Simulation summary

Calculations on Rb2Ti6O13 (C2/m) with DFT-r2SCAN yield a ΔHf of -3.2 eV/atom.
With r2SCAN+U, we obtain for Wadsley–Roth TiNb2O7 a ΔHf of -3.1 eV/atom.
Calculations on hexagonal MgHg2 (P63/mmc) with r2SCAN+rVV10 yield a ΔHf of -0.1 eV/atom. Measurements on MgHg2 (I4/mmm) find a formation enthalpy of -0.209 eV/atom (298 K, Knudsen effusion mass spectrometry).
Calculations on CsKBa5Nb8O26 (P4/mmm) with DFT-r2SCAN yield a ΔHf of -3.0 eV/atom.
Calculations on monoclinic LiCa3GdPd11O16 (Cm) with DFT-r2SCAN yield a ΔHf of -1.5 eV/atom.
With DFT-HSE06, we obtain for Ba11BiCu6W6O36 (P1) a ΔHf of -2.2 eV/atom.
Calculations on AgAuSc2O4 (P2/c) with r2SCAN+rVV10 yield a ΔHf of -2.5 eV/atom.
With r2SCANh, we obtain for triclinic W8Sb16O47S (P1) a ΔHf of -1.8 eV/atom.